{"compound": "self-supported h-BN sheet one atomic layer thick", "system": "one impact of a neutral 5 eV H atom, incident along the normal, aimed at a point 0.1 Å from the highest B atom, on a line that passes 0.10 Å from B at the top and 1.38 Å from N at the top, slab at 0 K", "method": "r2SCAN molecular dynamics", "remark": "one trajectory, not a mean", "largest depth attained by H along the inward normal from the uppermost host atom (negative above it) [Å]": -0.82, "projectile–B distance of closest approach [Å]": 0.83, "projectile–N distance of closest approach [Å]": 1.61, "maximum recoil energy of any B target atom [eV]": 0.55, "maximum recoil energy of any N target atom [eV]": 0.14}